Computed values

Q: What does PBEsol on HSE06+D3(BJ) geometries give for an S vacancy with added 2 F (charge +2; 1.2 Å into the monolayer MoS2 from the interface; nearest its centre are F at 1.3 Å, Mo at 2.2 Å and S at 2.2 Å) in a stack of SiO₂ (amorphous) on MoS₂ (monolayer) (remark: atoms' shifts narrowly missed their lab check; one small model of the interface)?
A: The change in initial-state Mo 3d binding energy caused by the defect at one atom 2.2 Å from its centre is 1.39 eV, the change in initial-state S 2p binding energy caused by the defect at one atom 2.2 Å from its centre is 3.61 eV, the change in initial-state S 2p binding energy caused by the defect at one atom 2.7 Å from its centre is 1.07 eV, the change in initial-state S 2p binding energy caused by the defect at one atom 2.9 Å from its centre is 1.06 eV, the change in initial-state Mo 3d binding energy caused by the defect at one atom 2.9 Å from its centre is 1.26 eV and the initial-state ΔBE(Mo 3d) due to the defect (single atom, lower ΔBE of 2 site types 3.4 Å from defect center) is 1.00 eV.